DFT results

Compound; Case; Method; Remark; Result
WOCl4 adsorbate on a bare α-Al2O3(0001) slab; 0.73 intact molecules per nm²; r2SCAN+rVV10; "partly dissociated, with a bond stretched by over 18%; at best metastable, as a reacted form is lower in r2SCAN+rVV10; a bond of the surface opens"; "length of the shortest adsorbate-to-surface Cl-Al bond 2.21 Å; length of the shortest adsorbate-to-surface O-Al bond 1.91 Å; length of the shortest adsorbate-to-surface W-O bond 1.81 Å; largest Δd(W-Cl) on adsorption 0.480 Å; largest Δd(W-O) on adsorption 0.068 Å"
atomic Cl adsorbed on bare NiAl(110); coverage 1.08 per nm²; RPBE; -; length of the shortest adsorbate-to-surface Cl-Al bond 2.31 Å